Cleavage through a sheet of Pt on Rh sites in the (111) plane of Rh [Fm-3m] (4.0 Pt per nm² or 1 per 4 primitive cells of the plane, neutral cell, cut between atomic planes 2.19 Å apart, with Pt on the relaxed surface after cleaving) was studied in r2SCAN (remark: r2SCAN probably overstates the clean faces' magnetism), where its Bader charge on Pt equals -0.35 e, its shortest Pt-Rh interatomic distance equals 2.688 Å and its height of platinum relative to the outermost substrate atom equals 0.07 Å.

Within r2SCAN on HSE06 geometries, a Ni atom occupying an Al lattice site (Ni_Al) in AlN (charge +1, spin 1, about C3v symmetry, nucleus: N with 1 Ni at 1.89 Å and 3 Al at 1.90 to 1.94 Å, 1.89 Å from the atom with the most spin, mean of 3 alike) (remark: may be spin-contaminated; in a test radical the isotropic part was over 25% off the all-electron value) is found to have a ¹⁴N isotropic hyperfine coupling constant of 12.9 MHz and an axial part b of the ¹⁴N hyperfine interaction (A∥ = a_iso + 2b) of 4.47 MHz.

H_i defect in amorphous In-Ga-Sn oxide, cation ratio In:Ga:Sn = 1:1:1 (mean over sites, Fermi level at the conduction band minimum, against ½H2) was studied in DD-PBE0 (remark: a learned potential made the glass; not checked against measurements; some of its traps are shallow in r2SCAN, and may ionise in a larger cell), where its energy of formation for charge state -1 equals -0.13 eV.

Within r2SCAN+rVV10, a cluster of 3 tantalum atoms on the bare (001) face of C54 TiSi2 (lowest form found, including any reaction with the surface) (remark: this method missed its lab check; may include a change of the surface itself; it reacts with the surface, and a lower structure may well be missing; the thin slab distorts; the surface is metastable, as it has a lower form) is found to have an energy released per atom when isolated adatoms aggregate into the cluster (positive if exothermic) of -1.01 eV, an energy per atom relative to the bulk metal of -0.07 eV and a binding energy per atom relative to free atoms (positive = bound) of 8.37 eV.

IrF6* → IrF5* + F* on Ir(211) already carrying 3.7 × 10¹⁴ Al adatoms/cm² (1.09 nm² cell) was studied in harmonic transition-state theory on RPBE//rev-vdW-DF2 (remark: the surface itself rearranges; may be too fast, as any rise to the separated fragments isn't counted), where its log10 of the reaction probability per incident gas molecule at 300 °C equals 0.0.

A N atom occupying an O lattice site (N_O) in bixbyite Y2O3 (charge +4, C1 symmetry, local vibrational mode: the 3rd highest of 3, mostly of atoms other than the defect's N) was studied in RPBE at r2SCAN's lattice (remark: its lab check passed, but had no case like this), where its harmonic wavenumber ν̃ equals 672 cm-1.

the dissociation of adsorbed AlI3 into adsorbed AlI2 and I on Al/Co-terminated CoAl(110) with 6.6 preadsorbed Cl atoms per nm² (0.91 nm² cell) was studied in RPBE//rev-vdW-DF2 (remark: the layer rearranges into a higher form than its reference, and a lower one may exist; the saddle has no imaginary mode on a rigid slab; the reactant is unbound in this method, so this means little), where its forward activation barrier from the adsorbed reactant equals 0.80 eV.

A surface Zn atom (bonded to 2 F and 2 O, and to Br of the adsorbate; 2.6 Å below the adsorbate-free surface's top heavy atom) beside reacted HBr (split into Br (on Zn) and H (on O)) on fluorinated wurtzite ZnO(10-10), with 11.9 F per nm² (coverage 0.75 per nm²) was studied in PBEsol ΔSCF on r2SCAN+rVV10 geometries (remark: its lab check passed, but had no case like this; the surface is metastable, as it has a lower form; its calibration, in a metal, may not carry over; other products may be lower), where its Zn 2p3/2 core ionization energy (relative to the vacuum level of the surface with no adsorbate, calibrated using one experimental peak) equals 1028.24 eV.